Computed values

At the DFT-r2SCAN level, MoFe₄Cu (space group F4̄3m, no. 216) shows a volume of 12.2 Å³ per atom.
According to DFT-r2SCAN, TlEuMo2O8 (space group Pbcn) has a volume of 16.2 Å³ per atom.